ordered Ba$_{0.5}$Ca$_{0.5}$TiN$_{2}$ [P4mm, No. 99] was studied in r2SCAN, where its hole polaron coupling constant (Froehlich alpha) equals 2.35, its polaronic binding energy of a hole equals 120 meV, its hole polaron effective mass equals 1.8 m₀ and its average longitudinal optical (LO) phonon energy equals 50 meV.
GaSiS3 [P-31m] was studied in r²SCAN+rVV10 and r²SCAN, where its hole polaron coupling constant (Froehlich alpha) equals 1.84, its polaronic binding energy of a hole equals 63 meV, its hole polaron effective mass equals 2.2 m₀ and its average longitudinal optical (LO) phonon energy equals 33 meV.